{"compound": "La2Pd2Pt6Sb", "space_group": "Amm2, No. 38", "method": "r2SCAN meta-GGA", "permittivity at 633 nm (ε1)": -4.4, "permittivity at 633 nm (ε2)": 20}
{"compound": "Y8Ge3CTe4", "space_group": "R-3m, No. 166", "method": "r2SCAN+rVV10", "permittivity at 633 nm (ε1)": 6.6, "permittivity at 633 nm (ε2)": 11}